Calculated properties

With rev-vdW-DF2//r2SCAN+rVV10, we obtain for Mo(CO)6 adsorbed on a full inhibitor layer of butanoic acid (bound by nPrCOOH → C4H7O2* + ½ H2; 5.6 per nm²) on bare TiN(100) (1.78 nm² cell) (remark: not checked against measurements) a molecular E_ads, negative for exothermic adsorption of -0.37 eV.
With rev-vdW-DF2//r2SCAN+rVV10, we obtain for H2 adsorbed on methylated amorphous SiO2 (a model of SiOCH), with 2.8 Si-CH3 and 1.4 OH per nm², carrying the product of O-H* + Ru(dmpd)2 → O-Ru(dmpd)* + Hdmpd (1.45 nm² cell) (remark: not checked against measurements; one patch of a glass that a learned potential made; the precursor's own reaction is doubtful; the slab may have a lower form) a molecular E_ads, negative for exothermic adsorption of -0.43 eV.
With ωB97M-V//r2SCAN+rVV10, we obtain for tris(cyclopentadienyl)lanthanum adsorbed on a full inhibitor layer of (dimethylamino)trimethylsilane (bound by SiMe3(NMe2) + H* → SiC3H9* + C2H7N; 2.5 per nm²) on amorphous HfO2 with 6.7 OH per nm² (1.19 nm² cell) (remark: not checked against measurements; one patch of a glass that a learned potential made) a molecular E_ads, negative for exothermic adsorption of -1.30 eV.
Calculations on trihydrido(trimethylamine)aluminium adsorbed on a full inhibitor layer of (dimethylamino)trimethylsilane (bound by SiMe3(NMe2) → SiC5H14N* + ½ H2; 1.9 per nm²), less one molecule per cell, on pristine Ru(0001) (1.57 nm² surface unit cell) with r2SCAN+rVV10 (remark: not checked against measurements) yield a molecular E_ads, negative for exothermic adsorption of -3.97 eV.
With rev-vdW-DF2//r2SCAN+rVV10, we obtain for tetrakis(dimethylamido)hafnium adsorbed on a full inhibitor layer of hexanethiol (bound by HexSH → C6H13S* + ½ H2; 6.1 per nm²) on pristine W(110) (1.48 nm² surface unit cell) (remark: not checked against measurements) a molecular E_ads, negative for exothermic adsorption of -0.45 eV.
Calculations on (2,4-dimethylpentadienyl)(ethylcyclopentadienyl)ruthenium adsorbed on a full inhibitor layer of aniline (bound by aniline → C6H6N* + ½ H2; 5.4 per nm²) on bare Cu(111) (1.48 nm² cell) with optB88-vdW//r2SCAN+rVV10 (remark: not checked against measurements) yield a molecular E_ads, negative for exothermic adsorption of -0.66 eV.
Calculations on H2 adsorbed on amorphous Si3N4 with 4.3 NH2 and 4.3 NH per nm², carrying the product of RuCpEt(CO)2 → RuC9H10O2* (with new covalent bonds) (1.16 nm² cell) with optB88-vdW//r2SCAN+rVV10 (remark: not checked against measurements; one patch of a glass that a learned potential made; the reference surface relaxed to a lower form; the slab has a lower form) yield a molecular E_ads, negative for exothermic adsorption of -0.12 eV.
Calculations on HfCl4 adsorbed on a full inhibitor layer of (dimethylamino)trimethylsilane (bound by SiMe3(NMe2) → SiC5H14N* + ½ H2; 1.9 per nm²) on distorted bare cubic TaN(100) surface (1.54 nm² surface unit cell) with rev-vdW-DF2//r2SCAN+rVV10 (remark: not checked against measurements; its electronic state is in doubt; the ideal slab's distortion is peculiar to this cell) yield a molecular E_ads, negative for exothermic adsorption of -2.21 eV.